crystal, space group, case, theory, remark, result
TiSiN2O, Cc, -, GGA-PBEsol, -, shear modulus (Hill average) 44.29 GPa; Young's modulus (Hill average) 116.8 GPa; Poisson's ratio (Hill average) 0.319
InGaSe2, R3m, "sheet, 3 layers", HSE06@PBE, -, calculated smallest direct gap 1.405 eV
Au5CuSn6, P-3m1, "Au-site Zn (Zn_Au) (site 2 of 3), 6.67% Zn", GGA-PBE, -, density of states within about 0.4 eV of the Fermi level 0.332 states/eV per atom
NaLiTaNbO6, R3, -, MACE-MPA-0+D3(BJ) (machine-learned potential), -, shear modulus (Hill average) 66.49 GPa; Young's modulus (Hill average) 167.4 GPa; elastic constant C11 210.0 GPa; elastic constant C12 62.61 GPa; elastic constant C13 71.90 GPa; elastic constant C33 207.9 GPa
Ga2S3, Imm2, "(110) surface, 13.7 Å film", GGA-PBE, doubtful: it includes the strain energy of another functional's geometry, surface energy 0.3 J/m²
Ga2SbP, P-4m2, -, GGA-PBEsol, -, volume 24 Å³ per atom
Ga2Al3P2As3, R3m, -, PET-OMAD-S+D3(BJ) (machine-learned potential), -, volume 21 Å³ per atom
YScAlN3, P3m1, -, SevenNet-0 (machine-learned potential), -, bulk modulus 207 GPa